DFT results

Q: What does HSE06 hybrid DFT give for the Si$_\text{Pb}$ defect in orthorhombic perovskite PbZrO$_{3}$ (Pbam) (site 4g, CN = 4 (O), d$_{avg}$ = 2.50 Å)?
A: The shortest Si–O bond length, q = +2 is 1.65 Å, the off-center distance of the Si dopant, charge state +2 is 0.73 Å, the shortest Si–O bond length, q = 0 is 1.77 Å, the off-center distance of the Si dopant, charge state 0 is 0.62 Å, the shortest Si–O bond length, q = -2 is 1.76 Å and the off-center distance of the Si dopant, charge state -2 is 0.66 Å.